Formula & Space group & System & Method & Shortest Sr–Se bond length, q = +1 [Å] & Strontium displacement from the lattice site in the +1 charge state [Å] & Shortest Sr–Se bond length, q = 0 [Å] & Strontium displacement from the lattice site in the 0 charge state [Å] \\
\hline
zinc-blende ZnSe & F-43m & Sr on Zn's site & DD-RSH-CAM & 2.85 & 1.01 & 2.79 & 0.13 \\